{"formula": "VNa3OS3", "sg": "Cmc21, no. 36", "xc": "r2SCAN shifted to the HSE06 gap", "photon energy at which the direct absorption coefficient reaches 1 μm⁻¹ [eV]": 2.97, "calculated offset of the absorption onset above the band gap [eV]": 0.10, "photon energy at which the direct absorption coefficient reaches 10 μm⁻¹ [eV]": 3.13, "direct-transition absorption coefficient α(589 nm) [per μm]": 0.00, "ideal PCE at 0.5 μm absorber thickness (direct transitions only) [%]": 4.8}
{"formula": "Sn3Au4Ba2Sb", "sg": "P-4m2, no. 115", "xc": "r²SCAN", "CIELAB lightness L*": 76, "a*": 2, "color parameter b*": 1, "CIE 1976 a,b chroma": 2}
{"formula": "Co2KSbCl8", "sg": "R-3, no. 148", "xc": "r2SCAN+U+rVV10", "average QTAIM atomic volume of K [Å³]": 24.2, "average QTAIM atomic volume of Co [Å³]": 12.9, "average QTAIM atomic volume of Sb [Å³]": 18.5, "average QTAIM atomic volume of Cl [Å³]": 30.4}
{"formula": "Y2Ir2Si2C", "sg": "C2/m", "xc": "r²SCAN", "N(E_F) [per eV per atom]": 0.40}